First-principles data

Within LDA, the (001) surface of TiPd4 (I4/m) (3.8 Å film) is found to have a density of states N(E) averaged over approximately EF ± 0.2 eV of 0.873 states/eV per atom.
The (110) surface of Rh2ZnB (Cmcm) (5.6 Å film) was studied in r2SCAN, where its work function equals 4.24 eV.
MnHgC4N4Se4 (I-4) was studied in PBEsol+DMFT, where its maximum long-time d-shell magnetic moment in the paramagnetic phase equals 4.646 μ_B and its maximum equal-time d-shell moment equals 4.686 μ_B.
the CuPS (010) surface (Pnma) (5.3 Å thick) was studied in PBEsol, where its electron affinity (EA) equals 3.80 eV.
Within PBEsol, Ti3Co2IrRh3Al3 (Imm2) is found to have a volume of 13.3 Å³ per atom.
Within r2SCAN+SOC, a neutral Zn vacancy defect (VZn) (site 3 of 3) in Sr₂AuZn₄Sn₃ (P4̄m2) (pure-element reservoirs, 30-atom supercell) (remark: doubtful: it includes the strain energy of another functional's geometry) is found to have a formation energy of 0.57 eV.
Ga₂Te₄S (C2/m) was studied in LDA (remark: doubtful: the cell and its end members may not have kept one structure), where its E_mix (ref. Ga₂Te₅ and Ga₂S₅, both C2/m) equals 99.30 meV per atom.
Mo₂GaC MAX phase was studied in PBEsol, where its density of states N(E) averaged over approximately EF ± 0.4 eV equals 0.574 states/eV per atom.